r2SCAN+rVV10 run on CdAg2Lu2Se5 [C2/m, monoclinic] finished: total magnetic moment per atom = 0.0 μ_B/atom
DFT-r2SCAN run on cubic perovskite CdRbF3 (remark: without LO-TO splitting) finished: highest Γ-point phonon frequency = 421 cm⁻¹
r2SCAN+rVV10 run on RaB2S4 [I422, tetragonal] finished: formation energy = -1.1 eV atom⁻¹
DFT-r2SCAN run on Sc2NCl [R-3m, rhombohedral] finished: ρ = 3.86 g/cm³, energy relative to competing phases = 120 meV/atom, cohesive energy (E_coh) = 5.38 eV atom⁻¹, DOS(EF) = 0.37 per eV per atom